We ran LAK on Mg$_{5}$Zr$_{3}$ (space group I4/mmm, tetragonal) (-4.5% biaxial strain in (001), no Poisson relaxation) and found that its average DOS within approximately ±0.2 eV of the Fermi level is 0.801 states/eV per atom.
We ran HISS on A15 Cr$_{3}$Rh (shear strain of +1.5% between the [110] and [001] directions) and found that its average DOS within approximately ±0.2 eV of the Fermi level is 0.730 states/eV per atom.
When PdCdIn$_{4}$ (space group P4/mmm, tetragonal) is calculated with PBEsol, the average DOS within approximately ±0.2 eV of the Fermi level is 0.353 states/eV per atom.
We ran LDA (VWN) on chromium diboride (space group R$\bar{3}$m, rhombohedral) (+2.4% (10$\bar{1}$0) biaxial strain) and found that its average DOS within approximately ±0.2 eV of the Fermi level is 0.443 states/eV per atom.
When V$_{2}$CrFe (space group Fm$\bar{3}$m, cubic) is calculated with OFR2, the average DOS within approximately ±0.2 eV of the Fermi level is 0.405 states/eV per atom.
We ran BEEF-vdW on RhNiAgIn$_{3}$ (space group Amm2, orthorhombic) (+2% (001) biaxial strain) and found that its average DOS within approximately ±0.2 eV of the Fermi level is 0.488 states/eV per atom and its half-trace of the in-plane stress tensor (compression negative) is 2.512 GPa.
When Ta$_{2}$Nb$_{2}$Ni$_{5}$ (space group Immm, orthorhombic) is calculated with r²SCAN, the average DOS within approximately ±0.2 eV of the Fermi level is 0.910 states/eV per atom.
When RhMoO$_{5}$ (space group Amm2, orthorhombic) (at p = 2 GPa) is calculated with PBEsol, the average DOS within approximately ±0.2 eV of the Fermi level is 0.344 states/eV per atom.